Q: What does WC give for Rb2Se5 in #12?
A: The direction-averaged hole mass m_h (harmonic mean) is 0.468 m₀, the Hill shear modulus is 11.28 GPa, the polycrystalline Young's modulus (Hill) is 28.64 GPa, the Voigt-Reuss-Hill Poisson ratio ν_VRH is 0.270 and the longitudinal sound speed in the polycrystalline material is 2.844 km/s.

Task: estimate the OFR2 result for ZnPdSr6 in #163.
Answer: density of states N(E) averaged over approximately E_F ± 0.4 eV 0.947 states/eV per atom

Task: estimate the PET-OMAD-S (machine-learned potential) result for a substitutional In impurity at the Hg site (site 1 of 3) in Sn2Hg3Ag4Se9 in #1 (1 out of 6).
Answer: ΔE_sub -0.85 eV

Task: estimate the DFT (r2SCAN) result for the (100) facet of SbTeSe in #12 (t_film = 12.5 Å).
Answer: mean nearest-neighbour (NN) spacing 2.749 Å, film thickness measured between the outermost atomic centers 10.05 Å and smallest interatomic separation 2.633 Å

Task: estimate the DFT (PBEsol) result for a neutral Ti antisite on the W site (site 1 of 3) in W5Ta6Ti in #71 (24-atom supercell, elemental reference states).
Answer: formation energy 0.34 eV

Task: estimate the DFT (PBEsol) result for Pd5Ta in #10.
Answer: theoretical E_gap 0.00 eV

Task: estimate the DFT (PBEsol) result for a substitutional Mn impurity at the Cr site in Cr2YO6 in #162 (1 out of 6).
Answer: ΔE_sub 0.61 eV

Task: estimate the GAM result for Pb2AsI in #160.
Answer: density of states N(E) averaged over approximately E_F ± 0.4 eV 0.103 states/eV per atom